Ti$_{2}$Au$_{2}$CuZnAl$_{2}$ (P$\bar{4}$m2); HSE12; volume per atom: 15 Å3/atom
ordered Si$_{3}$Sn$_{0.5}$Ge$_{1.5}$C (Fmm2); optB86b-vdW (remark: doubtful: it includes the strain energy of another functional's geometry); mixing energy relative to Si$_{2}$CGe and Si$_{2}$SnGe in the Fmm2 structure: -4.648 meV per atom
La$_{2}$AlSi$_{2}$ (Immm); r2SCAN; density: 5.082 g cm⁻³; average nearest-neighbour interatomic distance: 2.781 Å; lattice constant a: 4.258 Å; unit-cell parameter b: 5.810 Å; cell parameter along the c axis: 9.536 Å; mean Al-site bond distance (CN = 4): 2.718 Å
Ge4Si (R3m); PBEsol; formation energy: 0.0 eV per atom